Compound & Case & Method & F–Si distance to the 3 nearest Si neighbors [Å] & Stretching force constant between fluorine and each of its 3 nearest silicon atoms [eV/Å²] & F–C distance to the 3 nearest C neighbors [Å] & Stretching force constant between fluorine and each of its 3 nearest carbon atoms [eV/Å²] & 4th to 6th shortest F–C interatomic distance [Å] & F–C stretching force constant for the 4th to 6th nearest C atoms [eV/Å²] \\
\hline
4H-silicon carbide & F(i), polytype 4H, total charge Q = -1 & DFT (r2SCAN) & 1.87 & 1.5 & 2.26 & 7.1 & 2.29 & 7.8 \\